The reaction O-SiH2(NHtBu)* + N2O → O-SiH(NHtBu)(OH)* + N2 (oxidant's insertion; following O-H* + SiH2(NHtBu)2 → O-SiH2(NHtBu)* + tBuNH2; the grafted Si is bonded to one O of the surface) on α-cristobalite SiO2(101) with 4.9 single silanols per nm² (1.63 nm² cell) was studied in transition-state theory on rev-vdW-DF2//r2SCAN+rVV10 (remark: not checked against measurements; a lower path may exist), where its log10 of the rate of crossing the barrier in s⁻¹ (from the gas at 1 Torr, per free site, 100 °C) equals -18.8, its log10 of the rate of crossing the barrier in s⁻¹ (from the gas at 1 Torr, per free site, 200 °C) equals -14.1, its log10 of the rate of crossing the barrier in s⁻¹ (from the gas at 1 Torr, per free site, 300 °C) equals -11.0, its log10 of the rate of crossing the barrier in s⁻¹ (from the gas at 1 Torr, per free site, 400 °C) equals -8.8, its log10 of the rate constant of crossing the barrier in s⁻¹ (from the adsorbed state, 100 °C) equals -11.4 and its log10 of the rate constant of crossing the barrier in s⁻¹ (from the adsorbed state, 200 °C) equals -6.2.
As_{In} in ZB indium phosphide (net charge +2 e) was studied in PBEsol (partly with r2SCAN force constants) + T-matrix (remark: not checked against measurements; the defect's scattering is probably a little low; a charged defect's resonance can depend on the cell's size), where its lowest resonant phonon-scattering frequency (sharp or broad, from the scattering phase shifts) equals 2.8 THz.
Within transition-state theory on rev-vdW-DF2 with r2SCAN+rVV10's prefactor, a single sodium adatom supported on monolayer PtS₂ in the 1T phase (remark: the same calculation in r2SCAN+rVV10 missed its lab check on barriers; only a scale, as the barrier is under 3 kT) is found to have a rate per path of hopping in the easiest direction (100 °C) of 2e+11 s⁻¹, a rate per path of hopping in the easiest direction (250 °C) of 4.1e+11 s⁻¹ and a rate per path of hopping in the easiest direction (400 °C) of 6e+11 s⁻¹.
Within r2SCAN+rVV10 on r2SCAN geometries, the recoil ejection of SiO from the surface of Si₀.₅Ge₀.₅(100)-(2×1) with one H on each dimer atom, then O added at 0.8 per nm² (outward-normal kick to the whole SiO group incl. shared ligands, 3 Si-Ge and 1 O-Si bonds to the surface, Si 2.83 Å below the highest atom, 1.22 nm² cell, 0 K) (remark: not checked against measurements) is found to have a frozen-atom removal energy (to take neutral SiO far away with every atom frozen) of 7.60 eV.
a bilayer of SnSSe (Se-Sn-S from the bottom) on ZrSe2 sliding from AbC AbC to AbC BcA stacking (sites lettered from the bottom, anions in capitals, strained to a common lattice) was studied in LDA (remark: not checked against measurements; rough, as the gap is nearly or fully closed; the LDA lacks long-range dispersion), where its interlayer binding energy (in AbC AbC stacking) equals 14.06 meV/Å².
SiMe2(NMe2)2 adsorbed on chlorinated monoclinic HfO2(-111), with 2.3 terminal Cl and 6.9 bridging Cl per nm² (coverage 0.76 per nm², intact) was studied in r2SCAN+rVV10, where its deformation energy of the surface equals 0.01 eV, its deformation energy of the adsorbate equals 0.02 eV, its interaction energy of the deformed adsorbate and surface equals -0.56 eV and its nonlocal dispersion term of the adsorption energy equals -0.42 eV.
diffusion of the pair of substitutional Ru and a vacancy on Al sites along the Σ5 (310)[001] symmetric tilt grain boundary in CsCl-type IrAl was studied in PBEsol (remark: not checked against measurements; a path might leave an antisite behind; not relaxed in its magnetic state), where its migration barrier (along [1-30]) equals 4.79 eV, its migration barrier in the easiest direction minus the bulk's equals -2.80 eV and its migration barrier in the easiest direction minus the bulk's, plus the segregation energy equals -3.67 eV.
MoCl4 adsorbed on Si-terminated Mo3Si(110) precovered with 8.9 Si per nm² (1.35 nm² cell) was studied in rev-vdW-DF2 (remark: this method missed its lab check on clean surfaces), where its adsorption energy (negative if bound) equals -2.28 eV.
Within r²SCAN, the V_{La}–Al_{La} center in A-lanthana (charge -3, C1 but nearly Cs symmetry, local vibrational mode: the 2nd highest of 4) is found to have a share of the mode's kinetic energy (on an O 1.79 Å from the defect's Al) of 0.40, a share of the mode's kinetic energy (on an O 1.78 Å from the defect's Al) of 0.35, a share of the mode's kinetic energy (on the defect's Al) of 0.10, a share of the mode's kinetic energy (on an O 1.81 Å from the defect's Al) of 0.07 and a share of the mode's kinetic energy (on an O 1.82 Å from the defect's Al) of 0.05.
Within rev-vdW-DF2, the reaction CH2C* → CH2* + C* on Al/Cu-terminated η2-CuAl(001) (axes b < c < a) (remark: not checked against measurements) is found to have a reaction energy (each species adsorbed separately) of 0.24 eV.
Within r²SCAN, the nitrogen-vacancy–hydrogen complex near the interface of SiO₂-capped GaN(1-100) (z = 0.5 Å into GaN, with z = 0 at interface 1) (remark: one site in one model; the defect moves or rebonds away from this site; includes a wider rearrangement of the stack; the passivant doesn't stay bonded at the defect; its depth differs with its charge; not checked against measurements) is found to have a binding energy (positive if bound) relative to interstitial H 5.7 Å into the GaN (Fermi level at the VBM of GaN) of -0.01 eV.
Within LC-ωPBE-D3(BJ)/SMD//B3LYP-D4 with no outer waters, the aqueous conversion of [Ge(C7H4O3)(OH)4]²⁻ (octahedral, singlet, ligand bound by 1 carboxyl O and 1 phenolic O) to [Ge(C7H4O3)(OH)4]²⁻ (trigonal bipyramidal, singlet, ligand bound by 1 phenolic O) (ligand, in any protonation state: salicylate) (remark: not checked against measurements) is found to have a standard Gibbs energy change at 25 °C of 9.2 kJ/mol.